{"formula": "F-covered Ge(100) at 9.4 F atoms/nm², starting from the clean p(2×2) buckled-dimer surface", "case": "1.28 nm² slab cell", "xc": "r²SCAN+rVV10", "remark": "a rebuilt layer, which a real surface needn't reach; from a provisional projection", "mean ICOHP of the intact back bonds to Ge before the modification (surface Ge bonded to 1 F of the added atoms) [eV]": -4.86, "mean ICOHP of the intact back bonds to Ge after the modification (surface Ge bonded to 1 F of the added atoms) [eV]": -5.18}